DFT results

amorphous InGaZnO$_4$ generated with a cooling rate of 3 K/ps, nearest metal to an H on metal at interstitial H (charge -1) | HSE06 ΔSCF on r²SCAN geometries (remark: not checked against measurements; a learned potential made the glass; some sites include a lasting rearrangement of the glass; most sites probably have a lower form) | scatter (1σ) of the core-level Ga 2p binding-energy shift (over 6 sites where that is Ga) 0.12 eV
amorphous indium gallium zinc oxide with an atomic ratio of In:Ga:Zn = 1:2:1, nearest metal to an H on metal at interstitial H (charge -1) | HSE06 ΔSCF on r²SCAN geometries (remark: not checked against measurements; a learned potential made the glass; most sites include a lasting rearrangement of the glass; most sites probably have a lower form) | scatter (1σ) of the core-level Ga 2p binding-energy shift (over 5 sites where that is Ga) 0.33 eV | scatter (1σ) of the core-level Zn 2p binding-energy shift (over 8 sites where that is Zn) 0.26 eV
a-GaZnO (Ga:Zn = 5:1), metal with a share of the trapped electrons at an O vacancy holding one H (charge -1; with two electrons trapped on metals) | LAK ΔSCF on r²SCAN geometries (remark: not checked against measurements; a learned potential made the glass; most sites are probably less stable than at charge +1) | scatter (1σ) of the core-level Ga 2p binding-energy shift (over 12 sites where that is Ga) 0.17 eV
amorphous Ga2O3, nearest metal to an H on metal at an O vacancy holding one H (charge +1) | r²SCAN ΔSCF (remark: not checked against measurements; a learned potential made the glass; some sites include a lasting rearrangement of the glass) | scatter (1σ) of the core-level Ga 2p binding-energy shift (over 12 sites where that is Ga) 0.25 eV
amorphous indium gallium zinc oxide with an atomic ratio of In:Ga:Zn = 1:1:2, nearest metal to an H on metal at an O vacancy holding one H (charge +1) | LAK ΔSCF on r²SCAN geometries (remark: not checked against measurements; a learned potential made the glass; some sites include a lasting rearrangement of the glass) | scatter (1σ) of the core-level Ga 2p binding-energy shift (over 5 sites where that is Ga) 0.22 eV | scatter (1σ) of the core-level Zn 2p binding-energy shift (over 9 sites where that is Zn) 0.26 eV
amorphous In-Ga oxide (In:Ga = 1:5), metal atom (of those within 4 Å) whose 1s level changes most at interstitial H (charge +1) | HSE06 ΔSCF on r²SCAN geometries (remark: not checked against measurements; a learned potential made the glass; some sites include a lasting rearrangement of the glass) | scatter (1σ) of the core-level Ga 2p binding-energy shift (over 7 sites where that is Ga) 0.31 eV